First-principles data

crystal & space group & case & theory & remark & result \\
\hline
quartz (silica) & P3221 & Cu-on-Si substitution, charge 0, spin 3/2, about C2 symmetry, nucleus: Cu with 4 O at 1.78 to 1.79 Å, part of the defect and with the most spin & r²SCAN on HSE06 geometries & transition-metal guests' couplings missed their lab check; much of the isotropic part may be the PAW potential's error; the orbital term is left out, and may be large & ⁶³Cu isotropic hyperfine constant -227 MHz \\
initially clean Ge(100)-p(2×2) with buckled dimers after adsorption of 4.7 HCl molecules per nm² & - & surface unit cell of 1.28 nm² & r²SCAN+rVV10 & a rebuilt layer, which a real surface needn't reach; from a provisional projection & mean ICOHP for Cl-Ge pairs where the added Cl binds to 1 Ge -6.26 eV; ICOBI_avg (Cl–Ge) for added Cl with 1 Cl–Ge bonds 0.87 \\
dissociation of C4H6O6 into H⁺ and C4H5O6⁻ in aqueous solution & - & ligand, in any protonation state: L-tartrate & ωB97M-V/SMD//B3LYP-D4 with 12 explicit outer waters plus a DLPNO-CCSD(T) correction found without them & the method's mean absolute error on like measurements is 1.0 log units & dissociation constant (pKa, 25 °C) 1.8 \\
substitutional F at the O site in amorphous InGaZnO4 & - & at an O site originally bonded to Ga at 1.93 Å, Zn at 1.95 Å, Ga at 1.97 Å, Fermi level at the conduction band minimum, against ½F2 and ½O2 & DD-PBE0 & a learned potential made the glass; not checked against measurements; one site in one model & E^f (q = +1) -1.32 eV \\
V_O defect in amorphous In-Ga-Zn oxide, In/Ga/Zn = 1/1/4 & - & mean value over samples & hybrid DFT (HSE06) & a learned potential made the glass; not checked against measurements; the RPA puts such levels lower in energy & energy separation E_C − E_T for the +2/0 transition between the lowest-energy sites of the two charge states -0.15 eV \\
clean Mo(110) & - & HfCl4 adsorbed on a full inhibitor layer of (dimethylamino)trimethylsilane (bound by SiMe3(NMe2) → SiC5H14N* + ½ H2; 2.0 per nm²), less one molecule per cell,, 1.54 nm² surface unit cell & transition-state theory on optB88-vdW//r²SCAN+rVV10 & not checked against measurements; with estimated vibrations & E_a(molecular desorption, 250 °C) in the Arrhenius rate law 3.01 eV; base-10 logarithm of the rate constant for desorption of the intact molecule in s⁻¹ at 150 °C -18.8; base-10 logarithm of the rate constant for desorption of the intact molecule in s⁻¹ at 250 °C -11.9; base-10 logarithm of the rate constant for desorption of the intact molecule in s⁻¹ at 350 °C -7.2 \\
InI3 adsorbed on the hydroxylated (0001) surface of α-Al2O3, with 15.3 bridging OH groups per nm² & - & coverage 0.73 × 10¹⁴ cm⁻², molecular state & ωB97M-V//r²SCAN+rVV10 & not checked against measurements; counts from the monomer, though the vapour can be largely dimers & ΔE_ads (negative means binding) -2.51 eV \\
single Cu adatom on bare wurtzite ZnO(10-10) & - & unreacted with the surface & HSE06+D3(BJ)//r²SCAN+rVV10 & the same calculation in r2SCAN+rVV10 missed its lab check & E_b = E_slab + E_atom − E_slab+atom 1.67 eV \\
amorphous In-Ga-Zn oxide (In:Ga:Zn = 5:1:6) & - & O atom (bonded to 2 In, 1 Ga and 1 Zn; 2.75 Å from the defect) at interstitial H (charge -1; as H on metal; nearest metals In at 1.9 Å, In at 2.0 Å, In at 2.2 Å, Zn at 2.9 Å and In at 3.5 Å) & DFT (r2SCAN) & such values missed their lab check; a learned potential made the glass; usually not the lowest form at this charge; includes a lasting rearrangement of the glass & ¹⁷O QCC (C_Q) 1.97 MHz; EFG asymmetry parameter η 0.71 \\
CH3OH* dissociation to CH2OH* + H* at the (111) surface of platinum & - & - & rev-vdW-DF2 & - & d_TS(C-H), breaking bond 1.53 Å; ν‡ (magnitude of the imaginary frequency, fixed slab) 801 cm^-1; net adsorbate charge at the transition state from Bader analysis 0.26 e; ZPVE correction to the forward barrier height -0.16 eV \\
initial complex of MoO2I2 with AlH3 on the gas-phase ligand-exchange pathway to MoH(O)2I + AlH2I & - & multiplicity: singlet & PW6B95-D3(BJ)//ωB97X-D3(BJ) & not checked against measurements & enthalpy minus the summed enthalpies of the isolated reactants, all at 298 K -91.8 kJ mol⁻¹ \\
SiO2 on fully strained Si0.75Ge0.25(001) (a_∥ = a_Si) & - & Si dangling bond (backed by two Si and one Ge, a centre of the Pb family) near the interface, 0.9 Å into the Si0.75Ge0.25 from interface 1, total charge 0, reaction: Si-H + HF → Si-F + H2 & HISS & one path at one site in one model; the products have a lower arrangement; not checked against measurements & final-state energy E_FS measured from the neutral passivated site and gas-phase HF at infinite separation -0.57 eV \\